Calculated properties

Calculations on a Sn atom (in C6H18N3O3Sn; bonded to 3 N, and to O of the surface) of the adsorbed product of the step O-Sn(NMe2)3* + O3 → O-Sn(NMe2)2(NMeCH2-OOOH)* (earlier: Sn(NMe2)4 binds at O-H and loses NMe2 as HNMe2) on OH-terminated α-cristobalite SiO₂(101) bearing 4.9 single Si–OH groups per square nanometer (surface coverage 0.61 nm⁻²) with PBEsol ΔSCF on r2SCAN+rVV10 geometries (remark: its lab check passed, but had no case like this; its calibration, in a metal, may not carry over; the product may have lower forms) yield a Sn 3d5/2 core-electron binding energy (CEBE) from the adsorbate-free substrate's vacuum level on a scale anchored to one measured line of 492.60 eV.

Calculations on a Sn atom (in C4H12N2Sn; bonded to 2 N, and to 2 Cl of the surface) of reacted Sn(NMe2)4 (split into C4H12Cl2N2Sn (with Cl2 from the slab, with no bond to the surface) and 2 × C2H6N (on Si)) on Si(100)-(2×1), with one Cl on each dimer atom (coverage 0.85 per nm²) with r2SCAN ΔSCF on r2SCAN+rVV10 geometries (remark: its lab check passed, but had no case like this; its calibration, in a metal, may not carry over; other products may be lower; less sure, as electrons probably drifted into a level that the hole pulls down) yield a Sn 3d5/2 core-electron binding energy (CEBE) from the adsorbate-free substrate's vacuum level on a scale anchored to one measured line of 492.19 eV.

With r2SCAN ΔSCF on r2SCAN+rVV10 geometries, we obtain for a surface Sn atom (bonded to 5 O, and to Cl of the adsorbate; 1.3 Å below the adsorbate-free surface's top heavy atom) beside the adsorbed product of the step HfCl4 → HfCl3* + Cl* on bare (110) surface of rutile SnO₂ (surface coverage 0.78 nm⁻²) (remark: its lab check passed, but had no case like this; its calibration, in a metal, may not carry over; the product may have lower forms) a Sn 3d5/2 core-electron binding energy (CEBE) from the adsorbate-free substrate's vacuum level on a scale anchored to one measured line of 493.21 eV.